First-principles data

MgO in Fm-3m, F on O's site next to N on O's site, in its lowest form at each charge; HSE06 (remark: not checked against measurements); V$_{rel}$ (q = 0): 5.4 Å3; minimum dE_f/dε over defect orientations for biaxial tensile strain in the (001) plane, charge state 0: -79 meV/%; largest (most positive or least negative) strain derivative of the formation energy among defect orientations, (001) biaxial tension, q = 0: -70 meV/%; strain sensitivity of the defect formation energy under [110] uniaxial tensile stress, signed minimum over orientations (q = 0): -38 meV/%; maximum ∂E$_{form}$/∂ε over orientations, uniaxial tension along [110] with lateral relaxation, charge state 0: -32 meV/%
ZrLiSe$_2$ in P$\bar{3}$m1, relaxed using the r2SCAN functional; r2SCAN (remark: the lattice has imaginary phonons at 295 K in one or more functionals); G/A (ballistic) across (0001): 0.187 ×10¹⁵ S/m²; G/A (ballistic) across (10$\bar{1}$0): 0.523 ×10¹⁵ S/m²; G/A (ballistic) across (11$\bar{2}$0): 0.521 ×10¹⁵ S/m²; G/A (ballistic) across (10$\bar{1}$1): 0.469 ×10¹⁵ S/m²
F-terminated Si dangling bond (Si2O≡Si-F) near the HfO$_2$/Si(001) interface, d = 0.6 Å into Si, interface 2: lower Si(001)/HfO$_2$; r2SCAN (remark: one site in one model; the site was built around H, so may be tight; a lower structure may be missing; not checked against measurements); fluorine binding energy at ε$_F$ = ε$_{VBM}$(Si), taking interstitial F at a depth of 7.9 Å in Si as the reference (positive when binding is favourable): 3.12 eV; BE vs. interstitial F at depth 7.9 Å in Si (E$_F$ at Si midgap, positive = bound): 3.50 eV; binding energy relative to interstitial F at a depth of 7.9 Å in the Si (positive if bound) with the Fermi level at the Si conduction band minimum: 3.61 eV
PbAgLu in P$\bar{6}$2m, relaxed using the r2SCAN functional; LAK + Boltzmann transport with a constant mean free path (remark: not checked against measurements); transverse Lorentz-force magnetoresistance Δρ/ρ (mean over three axes, B × MFP = 100 T nm): 2.7 %; transverse Lorentz-force magnetoresistance Δρ/ρ (mean over three axes, B × MFP = 1000 T nm): 97 %; longitudinal orbital magnetoresistance Δρ/ρ at Bℓ = 100 T nm, averaged over three axes: 0.78 %; longitudinal orbital magnetoresistance Δρ/ρ at Bℓ = 1000 T nm, averaged over three axes: 16 %
wurtzite AlN with Hf on 4.17% of the cation sites and C on 4.17% of the anion sites, fully relaxed, single Al$_{46}$Hf$_2$C$_2$N$_{46}$ SQS, single domain; PBEsol (remark: the same calculation in r2SCAN+rVV10 missed its lab check); d$_{33}$: 8.5 pm/V; d$_{31}$: -3.3 pm/V; d$_{15}$: -2.7 pm/V; effective thin-film piezoelectric constant d33,f, clamped in plane, along c: 6.35 pm/V
beta-Si$_3$N$_4$ in P6$_3$/m, pair made of oxygen at the nitrogen position and silicon on the nitrogen site ($\mathrm{O_{N}}$–$\mathrm{Si_{N}}$), charge -2, on the N site with 3 Si at 1.73 to 1.74 Å, atom: O with 2 Si at 1.63 to 1.64 Å, part of the defect; HSE06 ΔSCF on r²SCAN geometries (remark: such values missed their lab check); ΔE$_B$(O 1s) relative to O_N (q = +1): -4.49 eV
reaction Mo(N(CH3)2)2(NH)* + H* → Mo(N(CH3)2)(NH)* + HN(CH3)2* on Mo/N-terminated β-Mo2N(001); optB88-vdW//rev-vdW-DF2 (remark: this method puts whole depositions too far uphill); ΔE of reaction with adsorbates at infinite separation: 0.05 eV
TiSi in Pnma, H migration by the interstitial mechanism, at the highest saddle for diffusion in three dimensions, H next to 1 Si and 2 Ti; r2SCAN (remark: rough, from a coarse k-mesh); V$_{rel}$: 2.8 Å3